First-principles data

Within DFT-HSE06, ZnWN2 (P3m1, no. 156) (temperature: 300, grain: 100) is found to have a c-axis κ_l at room temperature obtained by solving the BTE at the HSE06 level of 10.82 W/(m K).
Within DFT-HSE06, Tm3O4F (R-3m, no. 166) (temperature: 300) is found to have a c-axis κ_l at room temperature obtained by solving the BTE at the HSE06 level of 2.01 W/(m K).